Simulation summary

- molybdenum mononitride (space group Pnma, No. 62), In-for-Mo substitution (InMo): optB86b-vdW on r²SCAN geometries (remark: not checked against measurements; the perfect host can distort, which makes this less sure) solution energy (against bulk In and bulk Mo) 3.43 eV
- non-crystalline In–Ga–Zn oxide with [In]:[Ga]:[Zn] = 3:1:1, In atom (bonded to 5 O at 2.07 to 2.23 Å), defect-free, quenched sample 6: LAK on r²SCAN geometries (remark: such values missed their lab check, which had only other elements; a learned potential made the glass) quadrupole coupling C_Q of ¹¹⁵In -160 MHz
- bare Mo(110), C atom (bonded to 3 H and C; C-C 1.52 Å) of intact adsorbed Ru(EtCp)2, coverage 0.89 per nm²: PBEsol ΔSCF on r²SCAN+rVV10 geometries (remark: not checked against measurements; partly dissociated, with a bond stretched by over 18%) core-level C 1s binding-energy shift (relative to C bonded to 3 H and C in gaseous Ru(EtCp)2, after adding the adsorbate-free surface's work function) -0.70 eV
- an α-In2Se3-type monolayer of Al2Se3, uniform polarization reversal at fixed lattice: GGA-PBEsol (remark: not checked against measurements) switching barrier 67.32 meV per 5-atom cell
- chlorinated rutile TiO2(110), with 2.6 terminal Cl and 2.6 bridging Cl per nm², O atom (bonded to H and C, and to Ti of the surface; donating an H bond to Cl) of intact adsorbed MeOH, coverage 0.87 per nm²: HSE06 ΔSCF on r²SCAN+rVV10 geometries (remark: its lab check passed, but had no case like this) core-level O 1s binding energy (from the vacuum level of the adsorbate-free surface, calibrated to one measured line) 539.42 eV, core-level O 1s binding-energy shift (relative to the substrate's own line) 2.75 eV
- one monolayer of SnGeSe2 in the SnS structure type, oriented with Ge,Se above and Sn,Se below, uniform polarization reversal at fixed lattice, s is the path length over all atoms: r²SCAN+rVV10 (remark: not checked against measurements) energy relative to the start at s = 0.18 Å 42.0 meV per 4-atom cell, energy relative to the start at s = 0.4 Å 132.3 meV per 4-atom cell, energy relative to the start at s = 0.64 Å 134.0 meV per 4-atom cell, energy relative to the start at s = 0.84 Å 146.0 meV per 4-atom cell, energy relative to the start at s = 1.02 Å 217.2 meV per 4-atom cell, energy relative to the start at s = 1.25 Å 288.3 meV per 4-atom cell
- gaseous Hf(CF3)Cl3, name: trichloro(trifluoromethyl)hafnium: G0W0@ωB97X-D3(BJ)//ωB97X-D3(BJ) (remark: not checked against measurements) binding energy of occupied level 1 (counted from the highest, with levels of like energy grouped) 11.6 eV, binding energy of occupied level 2 (counted from the highest, with levels of like energy grouped) 12.5 eV, binding energy of occupied level 3 (counted from the highest, with levels of like energy grouped) 12.8 eV, binding energy of occupied level 4 (counted from the highest, with levels of like energy grouped) 13.3 eV, binding energy of occupied level 5 (counted from the highest, with levels of like energy grouped) 13.9 eV, binding energy of occupied level 6 (counted from the highest, with levels of like energy grouped) 14.5 eV
- substrate-free Hf0.5Zr0.5O2 film 6 cation layers thick, cut parallel to the (001) plane of the monoclinic P21/c crystal, Hf and Zr in alternate planes, 2×1 cell, bare, doped with 1 Si for Hf per 53 Å² cell, dopants in the second cation layer at the face with the lower vacuum level before doping: one-shot HSE06 on r²SCAN+rVV10 orbitals and geometries (remark: not checked against measurements) solution energy (taking up α-cristobalite and giving off monoclinic HfO2) 1.454 eV per Si
- amorphous In-Zn oxide (In:Zn = 5:1), O atom (bonded to 3 In; 3.20 Å from the defect) at an O vacancy holding two H (charge 0; as two H on metals; the missing O was bonded to 3 In; nearest metals In at 2.0 Å, In at 2.3 Å, In at 2.5 Å, Zn at 2.9 Å and In at 3.4 Å): LAK on r²SCAN geometries (remark: such values missed their lab check; a learned potential made the glass) quadrupole coupling C_Q of ¹⁷O 4.51 MHz
- t-Hf0.5Zr0.5O2 (101) slab in vacuum (P42/nmc, 5 cation layers), indexed on a 3.6 × 3.6 × 5.2 Å cell, Hf and Zr in alternate planes, with 4 × (O added as a peroxide) on each face per 45 Å² cell: PBEsol on r²SCAN+rVV10 geometries (remark: not checked against measurements; the bare film is only metastable; it may have no barrier to the lower form; only metastable) energy change from the bare film (per O added as a peroxide, taking up O2, negative if favorable) 0.385 eV
- Ta self-diffusion along the Σ5 (210)[001] symmetric tilt grain boundary in bcc Ta: r2SCAN meta-GGA (remark: this method missed its lab check) migration barrier of the Ta vacancy (along [001]) 1.47 eV, migration barrier of the Ta vacancy (along [1-20]) 1.10 eV, migration barrier of the Ta self-interstitial (along [001]) 1.60 eV, migration barrier of the Ta self-interstitial (along [1-20]) 1.51 eV
- ZnInGaO4 (space group R3m), interstitial Au: r²SCAN with HSE06 band edges + a hydrogenic model with r²SCAN's band mass (remark: a lower state may be missing; spin-orbit coupling matters here, and is left out; less sure for a partly filled d or f shell; the host's gap may be too narrow) transition level above valence band (+1/0) 3.00 eV, transition level below conduction band (+1/0) 0.03 eV
- amorphous In-Zn oxide (In:Zn = 1:2), Zn atom (bonded to 4 O at 1.92 to 2.09 Å), defect-free, quenched sample 6: LAK on r²SCAN geometries (remark: such values missed their lab check; a learned potential made the glass) quadrupole coupling C_Q of ⁶⁷Zn -24.2 MHz
- surface reaction Ti(CH3)Cl3* → Ti(CH3)Cl2* + Cl* on aluminum-terminated Al3Ti(110) precovered with 3.6 CH3CH(CH2)CH3/nm², 1.4 nm² cell: r²SCAN+rVV10//rev-vdW-DF2 (remark: the same calculation in rev-vdW-DF2 missed its lab check on clean surfaces' barriers; the barrier may be too high, as the path starts above the reactants' lowest state; DFT didn't follow the whole path) activation barrier from the adsorbed reactant 1.01 eV, energy of the transition state relative to the gas-phase reactant 0.46 eV
- surface reaction Rh(acac)(CO)2* -> Rh(CO)2* + acac* on the (111) surface of Rh precovered with 5.1 C2H5 per nm², 1.57 nm² cell, acac: acetylacetonate: harmonic transition-state theory on rev-vdW-DF2 (remark: this method missed its lab check on clean surfaces' barriers; the barrier may be too high, as the path starts above the reactants' lowest state; a lower path may have been missed; may be too fast, as any rise to the separated fragments isn't counted) log10 of the forward rate constant in s⁻¹ (200 °C) -11.5, log10 of the forward rate constant in s⁻¹ (300 °C) -7.4, log10 of the forward rate constant in s⁻¹ (400 °C) -4.5, log10 of the reaction probability per collision from the gas (300 °C, if the layer doesn't block it) -12.9
- trigonal yttrium oxide fluoride, Pt-for-Y substitution (PtY), with the pure elements as reservoirs: HSE06 hybrid DFT (remark: a hybrid suits this metal reservoir poorly; not checked against measurements) formation energy with Fermi level in mid gap 9.53 eV, most stable charge with Fermi level in mid gap -1 e, formation energy with Fermi level at valence band top (charge +3) 7.49 eV, formation energy with Fermi level at valence band top (charge +2) 7.99 eV, formation energy with Fermi level at valence band top (charge +1) 9.30 eV, formation energy with Fermi level at valence band top (charge 0) 10.88 eV
- clean TiN(100), surface N atom (bonded to 5 Ti, and to In of the adsorbate; 0.1 Å below the adsorbate-free surface's top heavy atom) beside the adsorbed product of the step InMe3 → InMe2* + Me*, coverage 0.86 per nm²: PBEsol ΔSCF on r²SCAN+rVV10 geometries (remark: its lab check passed, but had no case like this; the product may have lower forms) core-level N 1s binding energy (from the Fermi level, calibrated to one measured line) 397.13 eV, core-level N 1s binding-energy shift (relative to the substrate's own line) -0.30 eV
- hydroxylated α-Al2O3(0001), with 15.3 bridging OH per nm², band of the O-H stretch of OH bonded to two Al (one mode per cell) at the reacting site after the step O-SiMe3* + AlMe3 → O-AlMe2* + SiMe4 (earlier: SiMe3(NMe2) binds at O-H and loses NMe2 as HNMe2), 1.4 nm² cell: GGA-PBEsol (remark: not checked against measurements; the product may have lower forms; rough, from few k-points) infrared intensity (per cell, summed over both in-plane directions) 6.0 km/mol
- wurtzite GaN (space group P63mc), interstitial Zn, neutral, 1e20 defects/cm³: HSE06 (partly with r²SCAN force constants) + T-matrix and Boltzmann transport (remark: the same calculation in r2SCAN missed its lab check) lattice thermal conductivity at 300 K (perpendicular to c) 107 W/(m K), lattice thermal conductivity at 300 K (along c) 94.0 W/(m K)
- α-cristobalite SiO2(101) surface with 4.9 single silanol groups per nm², band of the antisymmetric C-H stretch of CH3 bonded to Si (6 modes per cell) at the reacting site before the step O-SiMe3* + MoO2Cl2 → O-MoO2Cl* + SiMe3Cl (earlier: SiMe3(NMe2) binds at O-H and loses NMe2 as HNMe2), 1.6 nm² cell: rev-vdW-DF2 (remark: not checked against measurements) infrared intensity (per cell, field normal to the surface) 14 km/mol
- surface-hydroxylated m-HfO2(001) (7.6 OH_br/nm²), Sn atom (in C8H25N4Sn; bonded to 4 N, and to 2 O of the surface) of reacted Sn(NMe2)4 (turned into C8H25N4Sn (with H from the slab, on Hf and O)), coverage 0.95 per nm²: PBEsol ΔSCF on r²SCAN+rVV10 geometries (remark: its lab check passed, but had no case like this; its calibration, in a metal, may not carry over; other products may be lower) core-level Sn 3d5/2 binding energy (from the vacuum level of the adsorbate-free surface, calibrated to one measured line) 491.36 eV
- polar orthorhombic (Pca21) Hf0.5Zr0.5O2 with Pr on 6.25% of the cation sites and compensating vacancies on 1.56% of the O sites, stress-free, one quasi-random Hf15Zr15Pr2O63 cell, uniform polarization reversal through the tetragonal structure: HSE06 on r²SCAN+rVV10 geometries (remark: the tetragonal structure is distorted; 4f levels left out) calculated band gap (at the transition state) 5.34 eV
- surface-hydroxylated m-ZrO2(-111) (4.5 OH_br/nm²), C atom (bonded to 2 H and 2 C; one of 2 alike) of intact adsorbed BuPO3H2, coverage 0.75 per nm²: r²SCAN ΔSCF on r²SCAN+rVV10 geometries (remark: its lab check passed, but had no case like this; at best metastable, as a reacted form is lower) core-level C 1s binding energy (from the vacuum level of the adsorbate-free surface, calibrated to one measured line) 290.11 eV
- the reaction AlH(CH3)2* → Al(CH3)2* + H* on Al-terminated Al3Ta(110) precovered with 17.9 Ta per nm², 1.4 nm² cell: harmonic transition-state theory on r²SCAN+rVV10//rev-vdW-DF2 (remark: the same calculation in rev-vdW-DF2 missed its lab check on clean surfaces' barriers) log10 of the backward rate constant in s⁻¹ (300 °C, per site at unit coverages) 5.1, log10 of the reaction probability per collision from the gas (300 °C) 0.0